Compound  Case  Functional  F–Ge–H valence angle [°]
gaseous GeHFCl2⁻  doublet, anion of: dichlorofluorogermane  ωB97X-D3(BJ)  102